Crystal & Space group & Functional & Result \\
\hline
Al2 Ge1 S1 & I-42d & GGA-PBEsol & harmonic average of the effective mass of holes over crystal directions 0.534 m_e; polycrystalline shear modulus in the Voigt-Reuss-Hill approximation 32.26 GPa; E_VRH 83.25 GPa; elastic tensor component C11 91.22 GPa; elastic tensor component C12 55.75 GPa \\
Mn-Fe-Co-Ni compound MnFe₂Co₃Ni₆ & P2/m & r²SCAN & mean density of states in a window of roughly ±0.4 eV centred on E_F 0.678 states/eV per atom; spin polarisation in the vicinity of the Fermi level -57.75 %; max. atomic spin moment m_s 3.495 Bohr magnetons \\